Simulation summary

* MgCu8In3 in R3m: DFT (r2SCAN) density of states at the Fermi level 0.33 per eV per atom
* Zn₄TiHf₅ in P4/mmm, no. 123: DFT (r2SCAN) density of states at the Fermi level 0.57 per eV per atom
* Al₂Ag₄Sc₃ in C2/m, no. 12: DFT (r2SCAN) density of states at the Fermi level 0.57 per eV per atom
* Pt₂K₃S₄ in Cmcm, no. 63: r2SCAN+rVV10 density of states at the Fermi level 0.41 per eV per atom
* AlZn₂AuCa in Imm2, no. 44: DFT (r2SCAN) density of states at the Fermi level 0.45 per eV per atom
* InRuNiMg in F4̄3m, no. 216: DFT (r2SCAN) density of states at the Fermi level 0.44 per eV per atom
* Mn2IrSi in F-43m: DFT (r2SCAN) density of states at the Fermi level 0.62 per eV per atom
* AuCa₂As₂ in C2/m, no. 12: DFT (r2SCAN) density of states at the Fermi level 0.048 per eV per atom
* FeMn₂Ge₅ in P4̄n2, no. 118: DFT (r2SCAN) density of states at the Fermi level 0.031 per eV per atom
* AgNb14O36 in Immm: DFT (r2SCAN) density of states at the Fermi level 0.070 per eV per atom
* AgCoCaP in P4/nmm, no. 129: DFT (r2SCAN) density of states at the Fermi level 0.51 per eV per atom
* Y4SnGeN2 in P-6m2: DFT (r2SCAN) density of states at the Fermi level 0.27 per eV per atom
* ZnMg₂Sr₂ in C2/c, no. 15: DFT (r2SCAN) density of states at the Fermi level 0.70 per eV per atom
* Ga₄MnTi in P4/mmm, no. 123: DFT (r2SCAN) density of states at the Fermi level 0.13 per eV per atom
* InCoFeNb in F4̄3m, no. 216: DFT (r2SCAN) density of states at the Fermi level 0.42 per eV per atom
* Hf2GeN in P63/mmc: DFT (r2SCAN) density of states at the Fermi level 0.34 per eV per atom
* OsTmB₂ in Pnma, no. 62: DFT (r2SCAN) density of states at the Fermi level 0.35 per eV per atom
* NiWP₈ in P3̄1c, no. 163: DFT (r2SCAN) density of states at the Fermi level 0.17 per eV per atom
* RhNi₈Te₈ in Fm3̄m, no. 225: DFT (r2SCAN) density of states at the Fermi level 0.87 per eV per atom
* TaRu₂Ge in I4/mmm, no. 139: DFT (r2SCAN) density of states at the Fermi level 0.42 per eV per atom
* Ga₆Pt₃Ca in P2₁/m, no. 11: DFT (r2SCAN) density of states at the Fermi level 0.39 per eV per atom
* Cu₂Pd₈Sb in C2/m, no. 12: DFT (r2SCAN) density of states at the Fermi level 0.49 per eV per atom
* AuAg₆Sb in P4/mmm, no. 123: DFT (r2SCAN) density of states at the Fermi level 0.29 per eV per atom
* Zn₂Ti₃Sc₂ in R3m, no. 160: DFT (r2SCAN) density of states at the Fermi level 0.66 per eV per atom
* CaLaMgSn in F-43m: DFT (r2SCAN) density of states at the Fermi level 0.84 per eV per atom
* ZrCrIn5 in P4/mmm: DFT (r2SCAN) density of states at the Fermi level 0.39 per eV per atom
* PdNi₂Se₂ in I4/mmm, no. 139: DFT (r2SCAN) density of states at the Fermi level 0.57 per eV per atom
* Ni₈ScY₃ in R3m, no. 160: DFT (r2SCAN) density of states at the Fermi level 0.45 per eV per atom
* AlTiGe in P4/nmm, no. 129: DFT (r2SCAN) density of states at the Fermi level 0.49 per eV per atom
* Sc3S2 in R-3m: DFT (r2SCAN) density of states at the Fermi level 0.56 per eV per atom
* MnRuRhSn in F-43m: DFT (r2SCAN) density of states at the Fermi level 0.52 per eV per atom
* Sn₂Ni₉Ge in P4/mmm, no. 123: DFT (r2SCAN) density of states at the Fermi level 0.46 per eV per atom